Computed values

α-quartz SiO2(0001) with 9.7 geminal silanols per nm², etch step (*O)SiF3 + ClF3(g) → *OClF2 + SiF4(g) (ClF3 breaking the last Si-O back bond; once the site has reacted with 1 HF), 1.44 nm² cell by HSE06-D3(BJ)//r²SCAN+rVV10 with a ωB97M-V cluster correction (remark: not checked against measurements) → binding energy of the reactant to the surface (negative if bound) -0.31 eV, ΔE_rxn with reactants and products at infinite separation 0.38 eV, reaction energy ΔE_r (free reactants to adsorbed products, desorption excluded) 0.02 eV
bare GaAs(111)B-(2×2), reaction Zn(C2H5)2(g) → ZnC2H5* + C2H5* (dissociative adsorption) at two atoms of one trimer (bare As and bare As), surface cell area 1.66 nm² by r²SCAN+rVV10 (remark: not checked against measurements) → binding energy before reaction (negative if bound) -0.51 eV, overall reaction energy, from the separated reactants to the product -1.25 eV
Br/Si(100)-(2×1) with Br-Si-Si-Br dimers, etch step (*Si)2(*SiBr)SiBr + NH3(g) → (*Si)2(*SiBr)Si(NH2) + HBr(g) (NH3 replacing Br), 1.18 nm² supercell by HSE06-D3(BJ)//r²SCAN+rVV10 (remark: not checked against measurements) → binding energy of the reactant to the surface (negative if bound) -0.17 eV, ΔE_rxn with reactants and products at infinite separation 0.51 eV, reaction energy ΔE_r (free reactants to adsorbed products, desorption excluded) 0.28 eV, desorption energy E_des of the volatile product 0.23 eV
otherwise H-saturated Ge(110), reaction C2H2(g) → C2H2* (addition to dangling bonds; one C atom bonds to each site) at two top atoms that face each other across a trough (bare Ge and bare Ge), surface cell area 1.36 nm² by HSE06-D3(BJ)//r²SCAN+rVV10 (remark: not checked against measurements) → binding energy before reaction (negative if bound) -0.59 eV, overall reaction energy, from the separated reactants to the product -2.86 eV
bare β-Si3N4(0001), reaction Ti(NMe2)4 → Ti(NMe2)3* + NMe2* (dissociative adsorption), 1.50 nm² surface cell by HSE06-D3(BJ)//r²SCAN+rVV10 (remark: not checked against measurements) → initial-state adsorption energy ΔE_ads (negative if energetically favourable) -6.21 eV, reaction energy from the separated reactants to the product, at the best site found -6.10 eV